First-principles data

PBEsol+DMFT run on Co6InGa3Al2 (Cm) finished: max. long-lived d moment (PM state) = 0.229 μ_B, max. d-shell μ_inst = 1.366 μ_B, quasiparticle mass enhancement 1/Z = 1.498
PBEsol+DMFT run on monoclinic MnTe2 (C2/m) finished: max. long-lived d moment (PM state) = 3.078 μ_B, max. d-shell μ_inst = 3.317 μ_B
PBEsol+DMFT run on rhombohedral Al3NiHf2 (R-3m) finished: max. long-lived d moment (PM state) = 0.077 μ_B, max. d-shell μ_inst = 1.021 μ_B, quasiparticle mass enhancement 1/Z = 1.061
PBEsol+DMFT run on hexagonal PdZrSi (P63mc) finished: max. long-lived d moment (PM state) = 0.015 μ_B, max. d-shell μ_inst = 0.813 μ_B, quasiparticle mass enhancement 1/Z = 1.009
PBEsol+DMFT run on orthorhombic PtCo3Fe3Mn (Pmm2), biaxially strained by +0.8% in the (010) plane finished: max. long-lived d moment (PM state) = 3.329 μ_B, max. d-shell μ_inst = 3.549 μ_B
PBEsol+DMFT run on orthorhombic RhLaSi2 (Cmcm) finished: max. long-lived d moment (PM state) = 0.033 μ_B, max. d-shell μ_inst = 1.154 μ_B, quasiparticle mass enhancement 1/Z = 1.021
PBEsol+DMFT run on Fe5Al3 (Cmmm) finished: max. long-lived d moment (PM state) = 2.067 μ_B, max. d-shell μ_inst = 2.442 μ_B
PBEsol+DMFT run on NiCo6In (P4/mmm), on the lattice of NiCo6Al finished: max. long-lived d moment (PM state) = 0.633 μ_B, max. d-shell μ_inst = 1.556 μ_B, quasiparticle mass enhancement 1/Z = 2.009
PBEsol+DMFT run on orthorhombic CuCoRu2Ta4 (Amm2) finished: max. long-lived d moment (PM state) = 0.935 μ_B, max. d-shell μ_inst = 1.614 μ_B, quasiparticle mass enhancement 1/Z = 1.757
PBEsol+DMFT run on trigonal Mn3Si2Te6 (P-31c), 3 GPa (remark: not the ground state) finished: max. long-lived d moment (PM state) = 3.628 μ_B, max. d-shell μ_inst = 3.757 μ_B
PBEsol+DMFT run on tetragonal PbAlMn (P4/nmm) finished: max. long-lived d moment (PM state) = 2.460 μ_B, max. d-shell μ_inst = 2.918 μ_B
PBEsol+DMFT run on tetragonal SnNi2La2SiAs2 (P4mm) finished: max. long-lived d moment (PM state) = 0.075 μ_B, max. d-shell μ_inst = 0.979 μ_B, quasiparticle mass enhancement 1/Z = 1.168
PBEsol+DMFT run on orthorhombic Ni2CuCr (F222) finished: max. long-lived d moment (PM state) = 3.152 μ_B, max. d-shell μ_inst = 3.506 μ_B
PBEsol+DMFT run on Ti5MoSi2 (P-4m2) finished: max. long-lived d moment (PM state) = 0.235 μ_B, max. d-shell μ_inst = 1.744 μ_B, quasiparticle mass enhancement 1/Z = 1.216
PBEsol+DMFT run on tetragonal AlTaNb2 (P4/mmm) finished: max. long-lived d moment (PM state) = 0.088 μ_B, max. d-shell μ_inst = 1.749 μ_B, quasiparticle mass enhancement 1/Z = 1.081
PBEsol+DMFT run on LaMnPtGe2 (I-4m2), -1% biaxial strain in the (001) plane finished: max. long-lived d moment (PM state) = 3.243 μ_B, max. d-shell μ_inst = 3.455 μ_B
PBEsol+DMFT run on orthorhombic Cu2AlCo3 (Amm2) finished: max. long-lived d moment (PM state) = 0.789 μ_B, max. d-shell μ_inst = 1.559 μ_B, quasiparticle mass enhancement 1/Z = 2.319
PBEsol+DMFT run on FeNO4 (C2) finished: max. long-lived d moment (PM state) = 4.704 μ_B, max. d-shell μ_inst = 4.732 μ_B
PBEsol+DMFT run on monoclinic Sn2MoHfSe8 (C2/m), biaxially strained by -1.5% in the (010) plane finished: max. long-lived d moment (PM state) = 1.311 μ_B, max. d-shell μ_inst = 2.156 μ_B, quasiparticle mass enhancement 1/Z = 1.931
PBEsol+DMFT run on trigonal Pd3NiCo2 (P3m1) finished: max. long-lived d moment (PM state) = 1.707 μ_B, max. d-shell μ_inst = 1.942 μ_B, quasiparticle mass enhancement 1/Z = 3.462
PBEsol+DMFT run on tetragonal Tl2VF4 (I4/mmm), biaxially strained by -1% in the (110) plane finished: max. long-lived d moment (PM state) = 2.957 μ_B, max. d-shell μ_inst = 2.998 μ_B
PBEsol+DMFT run on CoPt3Fe12 (P4/mmm) finished: max. long-lived d moment (PM state) = 2.344 μ_B, max. d-shell μ_inst = 2.647 μ_B
PBEsol+DMFT run on PdAu6 (R-3m) finished: max. long-lived d moment (PM state) = 0.000 μ_B, max. d-shell μ_inst = 0.626 μ_B, quasiparticle mass enhancement 1/Z = 1.008
PBEsol+DMFT run on Ta2FeSi2 (P4/mbm), at 4 GPa finished: max. long-lived d moment (PM state) = 0.067 μ_B, max. d-shell μ_inst = 1.683 μ_B, quasiparticle mass enhancement 1/Z = 1.100
PBEsol+DMFT run on CoFeAs (P4/nmm) finished: max. long-lived d moment (PM state) = 1.824 μ_B, max. d-shell μ_inst = 2.331 μ_B, quasiparticle mass enhancement 1/Z = 3.909
PBEsol+DMFT run on orthorhombic Cu3NiCo (Imm2), +1.8% [001]/[010] shear strain finished: max. long-lived d moment (PM state) = 1.237 μ_B, max. d-shell μ_inst = 1.687 μ_B, quasiparticle mass enhancement 1/Z = 3.467
PBEsol+DMFT run on monoclinic MoVPtSe6 (Cm) finished: max. long-lived d moment (PM state) = 0.218 μ_B, max. d-shell μ_inst = 1.823 μ_B, quasiparticle mass enhancement 1/Z = 1.149
PBEsol+DMFT run on orthorhombic Co10VTa5 (Immm) finished: max. long-lived d moment (PM state) = 0.501 μ_B, max. d-shell μ_inst = 1.879 μ_B, quasiparticle mass enhancement 1/Z = 1.440
PBEsol+DMFT run on tetragonal Ni2CoFe5 (I4/mmm), biaxially strained by -2% in the (001) plane finished: max. long-lived d moment (PM state) = 1.649 μ_B, max. d-shell μ_inst = 2.317 μ_B, quasiparticle mass enhancement 1/Z = 3.280
PBEsol+DMFT run on tetragonal Al3NiCo4 (P4mm), +2.25% [001]/[100] shear strain finished: max. long-lived d moment (PM state) = 1.155 μ_B, max. d-shell μ_inst = 1.710 μ_B, quasiparticle mass enhancement 1/Z = 2.968
PBEsol+DMFT run on bunsenite (NiO) finished: max. long-lived d moment (PM state) = 1.885 μ_B, max. d-shell μ_inst = 1.913 μ_B
PBEsol+DMFT run on Lu6MnAs2 (P-62m) finished: max. long-lived d moment (PM state) = 0.646 μ_B, max. d-shell μ_inst = 2.306 μ_B, quasiparticle mass enhancement 1/Z = 1.119